Computed values

Compound, Symmetry, Case, Theory, Remark, Result
pyrochlore-type La₂Zr₂O₇, -, "N_O center (next to 4 La), sublattice concentration 1/28", revPBE, -, M_tot per cell 1 Bohr magnetons; maximum local spin moment 0.678 Bohr magnetons
defect stannite ZnGa₂S₄, -, "(101)-oriented surface, 9.3 Å thick film", r2SCAN, -, EA 4.05 eV
Sr₂RuNbO₆, I4/m, -, PBEsol, without LO-TO splitting, maximum zone-center phonon frequency (no LO-TO splitting) 799 cm^-1
HfTiZr₂O₈, C222, "Sb_Zr center, sublattice concentration 1/6", r2SCAN, -, theoretical maximum bandgap in the neighbourhood of the Fermi energy 3.012 eV; theoretical gap between the highest occupied and lowest unoccupied levels 0.288 eV
SnGe2O6, C2/c, "(001) surface, 5.3 Å film", LDA, -, EA 6.14 eV
SrLiFeO₃, P2/m, -, SCAN, -, "near-Fermi-level density of states (DOS, window half-width ≈ 0.4 eV) 0.033 states/eV per atom; near-EF spin polarization -82.26 %; maximum local spin moment 2.647 Bohr magnetons"
RuVO₄, Cmmm, -, LDA, -, volume 9.7 Å³ per atom
tetragonal YOCl, -, "Sr_Y center, sublattice concentration 1/8", LDA, "doubtful: the moment doesn't fit the electron count, so bands are partly filled on this k-mesh", M_tot per cell 0.612 Bohr magnetons; maximum local spin moment 0.070 Bohr magnetons
Cu₂InAlO₄, C2/m, "(010)-oriented surface, 6.2 Å thick film", PBE, -, ionization potential 4.78 eV
ZrTi₂N₃, Immm, "(010)-oriented surface, 8.8 Å thick film", PBE, -, "near-Fermi-level density of states (DOS, window half-width ≈ 0.2 eV) 0.496 states/eV per atom"
AlIn₃Ga₂Se₆, -, two-dimensional (2D) nanosheet, PBE+D3, doubtful, EA 4.11 eV
ordered CdS₀.₅Te₀.₅, R3m, "(112̄0)-oriented surface, 8.9 Å thick film", PBEsol, -, theoretical Eg (direct) 1.326 eV
Al₂InGa₃Sb₆, P31m, -, PET-OMAD-S (machine-learned potential), -, B0 49 GPa
YSc₄N₅, C2/m, -, PBEsol, -, ΔHf -2.01 eV atom⁻¹
GeSb₂Te₄, R3̄m, "(101̄1)-oriented surface, 11.3 Å thick film", PBEsol, -, surface energy γ 0.37 J/m^2
LaHg, P4/mmm, "Al_Hg center, +3% (001) epitaxial strain, dopant fraction 1/16", PBEsol, -, "near-Fermi-level density of states (DOS, window half-width ≈ 0.4 eV) 1.120 states/eV per atom"